Relaxed structures from a DFT study of the gas-phase protolysis In(OH)Cl2 + H2O → In(OH)2Cl + HCl

They can include metastable forms and fragments. Learned potentials proposed many of the starting structures.

The reactants' complex (2 Cl, 3 H, 1 In and 2 O atoms, singlet), relaxed in ωB97X-D3(BJ):
8
pbc="F F F"
In -0.138 0.865 0.195
Cl 0.486 0.997 2.418
Cl -1.958 2.058 -0.561
O 1.199 0.188 -1.119
H 1.231 0.666 -1.954
O -0.585 -1.376 0.267
H 0.116 -1.624 -0.364
H -0.351 -1.774 1.119
